DFT results

Within MACE-MPA-0 (machine-learned potential), the point defect Vac_{Ga}× (next to 1 As and 3 P) in ordered GaP0.5As0.5 (space group No. 160) (32-atom cell, from the pure elements) is found to have a formation energy of 2.79 eV.